DFT results

Calculations on YRu3B2 (P6/mmm) with DFT (r2SCAN) yield an elastic shear modulus of 112 GPa and a Young modulus of 290 GPa.
Calculations on hexagonal GaCdTb (P-62m, hexagonal) with DFT (r2SCAN) yield an elastic shear modulus of 54 GPa and a Young modulus of 131 GPa.